At the PET-OMAD-S (machine-learned potential) level, Zn3Hg2Se2Te3 [Cm] shows a compression modulus of 49 GPa.
At the EAM (force field) level, Ag6Al [R-3, No. 148] shows a compression modulus of 99 GPa.
At the PBEsol level, Al3BAsP3 [Cm, No. 8] shows a compression modulus of 94 GPa.
According to MACE-MPA-0 (machine-learned potential), Sc5SiS4 [I4/m, No. 87] has a compression modulus of 90 GPa.
According to MACE-MPA-0 (machine-learned potential), Cu2NiPd4 [C2/m, No. 12] has a compression modulus of 152 GPa.
At the PBEsol level, Ag5In2Sn2 [P-1, No. 2] shows a compression modulus of 79 GPa.
At the PET-MAD-S 1.6 (machine-learned potential) level, Ta3NbW4 [Pmmm, No. 47] shows a compression modulus of 178 GPa.
At the PBEsol level, PdAuSnBi [P3m1, No. 156] shows a compression modulus of 98 GPa.
At the PET-OMat-S (machine-learned potential) level, InGaSe3 [Cc, No. 9] shows a compression modulus of 22 GPa.
At the PET-MAD-S 1.6 (machine-learned potential) level, Pb5STe4 [C2/m] shows a compression modulus of 41 GPa.
According to MACE-MPA-0+D3(BJ) (machine-learned potential), Sb6Se6TeS2 [Cm, No. 8] has a compression modulus of 33 GPa.
At the PET-MAD-S 1.6+D3(BJ) (machine-learned potential) level, Pb3Cd2S5 [C2/m, No. 12] shows a compression modulus of 63 GPa.
According to PBEsol, Co2AgAl [P3m1] has a compression modulus of 154 GPa.
At the PBEsol level, ZnSiO3 [Pnc2, No. 30] shows a compression modulus of 222 GPa. Experiment gives ZnSiO3 (ilmenite) a bulk modulus of 216 GPa (K' assumed 4, static compression XRD).
According to MACE-MPA-0 (machine-learned potential), TiNb3C2P2 [P3m1, No. 156] has a compression modulus of 231 GPa.
According to PBEsol, Ta2NbW9 [Immm, No. 71] has a compression modulus of 292 GPa.
According to PBEsol, Mg4SnGeO8 [F-43m, No. 216] has a compression modulus of 158 GPa.
At the SevenNet-l3i5 (machine-learned potential) level, MgRuNiAl [F-43m, No. 216] shows a compression modulus of 148 GPa.
At the PBEsol level, Ti5Pt5Ge2Si3 [Imm2] shows a compression modulus of 174 GPa.
At the PET-OMat-S (machine-learned potential) level, Ta3Mo5 [Im-3m] shows a compression modulus of 230 GPa.
According to PET-MAD-S 1.6 (machine-learned potential), B1 LuSe has a compression modulus of 86 GPa.
At the r2SCAN level, Lu3Au5 [P-62m, No. 189] shows a compression modulus of 110 GPa.
At the PBEsol level, V2MoB4 [Immm] shows a compression modulus of 307 GPa.
According to PET-OMAD-S (machine-learned potential), MgTi2C [R3m] has a compression modulus of 90 GPa.